{"formula": "Sr2CaCu3O6", "sg": "C2/m", "xc": "rev-vdW-DF2", "calculated band-gap energy [eV]": 0.00}
{"formula": "FeF2", "sg": "C2/m", "case": "(100) surface, 7.7 Å film", "xc": "DFT (PBEsol)", "remark": "not the ground state", "electronic DOS in a window of about ±0.2 eV centered on the Fermi energy [states/eV per atom]": 0.528, "spin polarization P close to the Fermi level [%]": -100, "maximum local spin moment [Bohr magnetons]": 3.476}